{"compound": "cubic perovskite SrSiO3", "system": "Sr vacancy", "method": "r2SCAN with HSE06 band edges", "unpaired electrons (charge -1)": 1, "unpaired electrons (charge -2)": 0.00}
{"compound": "CdGaPS", "space_group": "#160", "system": "P-on-S antisite", "method": "r2SCAN with HSE06 band edges", "remark": "further charges may be stable", "unpaired electrons (charge 0)": 1, "unpaired electrons (charge -1)": 0.00}
{"compound": "Ge(TeO3)2", "space_group": "#14", "system": "H in an interstitial position", "method": "r2SCAN with HSE06 band edges", "unpaired electrons (charge +1)": 0.00, "unpaired electrons (charge 0)": 1, "unpaired electrons (charge -1)": 0.00}
{"compound": "chalcopyrite In0.5Al0.5As", "system": "Al vacancy", "method": "r2SCAN+rVV10 with HSE06 band edges", "remark": "further charges may be stable", "unpaired electrons (charge +1)": 0.00, "unpaired electrons (charge -2)": 1, "unpaired electrons (charge -3)": 0.00}
{"compound": "SrNb2O6", "space_group": "P21/c", "system": "Mn on Nb's site, site 4e at 0.01 0.53 0.14", "method": "r2SCAN with HSE06 band edges", "unpaired electrons (charge +2)": 2, "unpaired electrons (charge +1)": 1, "unpaired electrons (charge 0)": 2, "unpaired electrons (charge -1)": 3, "unpaired electrons (charge -2)": 4, "unpaired electrons (charge -3)": 5}
{"compound": "Na2CuH3", "space_group": "#64", "system": "Ca replacing Na, 8f site at (0, 0.15, 0.57)", "method": "r2SCAN with HSE06 band edges", "unpaired electrons (charge +1)": 0.00, "unpaired electrons (charge 0)": 1, "unpaired electrons (charge -1)": 0.00}
{"compound": "ordered Cd0.2Zn0.8O", "space_group": "#119", "system": "O vacancy, Wyckoff 4f, x = 0, y = 0.5, z = 0.06", "method": "r2SCAN with HSE06 band edges", "remark": "further charges may be stable", "unpaired electrons (charge +2)": 0.00, "unpaired electrons (charge +1)": 1, "unpaired electrons (charge 0)": 0.00}
{"compound": "Ga5As3Se3", "space_group": "Pmm2", "system": "As vacancy, site 2g at 0 0.17 0.76", "method": "r2SCAN+rVV10 with HSE06 band edges", "remark": "further charges may be stable", "unpaired electrons (charge +1)": 0.00, "unpaired electrons (charge -1)": 0.00, "unpaired electrons (charge -2)": 1, "unpaired electrons (charge -3)": 0.00}
{"compound": "Mg3HgTe4", "space_group": "P-43m", "system": "Li on Hg's site", "method": "r2SCAN+rVV10 with HSE06 band edges", "remark": "further charges may be stable", "unpaired electrons (charge 0)": 1, "unpaired electrons (charge -1)": 0.00}
{"compound": "AgGaTeSe", "space_group": "Cc", "system": "Ga vacancy", "method": "r2SCAN+rVV10 with HSE06 band edges", "remark": "further charges may be stable", "unpaired electrons (charge +1)": 0.00, "unpaired electrons (charge -1)": 0.00, "unpaired electrons (charge -2)": 1, "unpaired electrons (charge -3)": 0.00}
{"compound": "BaSr2AlO4F", "space_group": "#140", "system": "Ba vacancy", "method": "r2SCAN with HSE06 band edges", "unpaired electrons (charge 0)": 0.00, "unpaired electrons (charge -1)": 1, "unpaired electrons (charge -2)": 0.00}
{"compound": "zinc-blende ZnTe", "system": "Zn-on-Te antisite", "method": "r2SCAN+rVV10 with HSE06 band edges", "unpaired electrons (charge +2)": 0.00, "unpaired electrons (charge +1)": 1, "unpaired electrons (charge 0)": 0.00, "unpaired electrons (charge -1)": 1, "unpaired electrons (charge -2)": 0.00}